two-layer MgCl2 slab by r2SCAN+rVV10 => W_sep 0.170 J m⁻², ks 9.55 GPa/nm, interlayer gap between outermost atomic planes 3.12 angstrom
Fe(110) on Ca-ended CaSnO3(010) (orthorhombic perovskite structure) by r2SCAN+rVV10 (remark: this method failed a lab check: a work of adhesion's change between two substrates) => ideal work of separation 1.42 J m⁻², work of adhesion (capped at twice the metal surface energy) 1.42 J m⁻², equilibrium wetting angle θeq 120 degrees
HfS2(0001) covered by SrF2(111), coincidence cell 2 by r2SCAN+rVV10 => ideal work of separation 0.233 J m⁻², closest atomic contact across the interface 2.89 angstrom, interface dipole potential -0.0212 eV
ZnCN2(110) covered by Ni3B(010) by r2SCAN+rVV10 (remark: this method failed a lab check: work of separation) => ideal work of separation 1.61 J m⁻²
Bi2Al4O9(100) covered by ZnSe(110), coincidence cell 2 by r2SCAN+rVV10 => ideal work of separation 0.650 J m⁻², closest atomic contact across the interface 1.85 angstrom, interface dipole potential 1.95 eV
P42/mnm RuO2(100) on Fd-3m LaRu2(110) by r2SCAN+rVV10 => ideal work of separation 4.04 J m⁻², closest atomic contact across the interface 1.98 angstrom, interfacial contact potential 3.06 eV
Fm-3m NaF(100) on R-3m Ba3V2O8(01-12) by r2SCAN+rVV10 => ideal work of separation 0.440 J m⁻², closest atomic contact across the interface 2.23 angstrom, interface dipole potential -0.226 eV
Y2Ti2O7(100) covered by WO3(001) by r2SCAN+rVV10 => ideal work of separation 0.899 J m⁻², closest atomic contact across the interface 2.02 angstrom, interface dipole potential 0.773 eV
V2O5(001) covered by hexagonal MoTe2(0001) by r2SCAN+rVV10 => ideal work of separation 0.347 J m⁻², closest atomic contact across the interface 3.20 angstrom, interface dipole potential -2.46 eV
hexagonal Si3N4(0001) covered by Ti5Si3(0001) by r2SCAN+rVV10 (remark: this method failed a lab check: work of separation) => ideal work of separation 3.84 J m⁻²
C2/m Nb2Se(100) on Fm-3m BaS(100) by r2SCAN+rVV10 (remark: this method failed a lab check: work of separation) => ideal work of separation 0.818 J m⁻²
rhombohedral LaAlO3(11-20) covered by YAlO3(001) by r2SCAN+rVV10 => ideal work of separation 3.91 J m⁻², closest atomic contact across the interface 1.87 angstrom, interface dipole potential 0.0225 eV